Simulation summary

Compound & Space group & Theory & Energy of formation [eV per atom] \\
\hline
TiTa$_2$W$_5$Hg & P4/nmm & r2SCAN & -0.08 \\